{"compound": "lithium chromium vanadium oxide Li₃Cr₂VO₆", "space_group": "C2/m, monoclinic", "method": "r²SCAN+U", "enthalpy of formation [eV per atom]": -2.43}
{"compound": "lithium aluminum carbide LiAlC", "space_group": "R-3m, rhombohedral", "method": "r²SCAN", "enthalpy of formation [eV per atom]": -0.23}
{"compound": "lead mercury chromium oxide Pb₇HgCr₈O₃₂", "space_group": "P1, triclinic", "method": "r²SCAN", "enthalpy of formation [eV per atom]": -1.70}
{"compound": "Hf₄Si₅Se", "space_group": "Cmcm, orthorhombic", "method": "r²SCAN", "enthalpy of formation [eV per atom]": -0.83}
{"compound": "RbBaHfTaO6", "space_group": "Cmcm", "method": "r²SCAN", "enthalpy of formation [eV per atom]": -3.23}
{"compound": "intermetallic RhBi₂", "space_group": "P-1, triclinic", "method": "r²SCAN+rVV10", "enthalpy of formation [eV per atom]": -0.21}
{"compound": "tetragonal scheelite BiVO₄", "space_group": "I4₁/a, tetragonal", "method": "r²SCAN", "enthalpy of formation [eV per atom]": -2.12}
{"compound": "lithium palladium hydride Li₃Pd₂H₃", "space_group": "I4/mmm, tetragonal", "system": "spin polarization neglected", "method": "r²SCAN", "enthalpy of formation [eV per atom]": -0.43}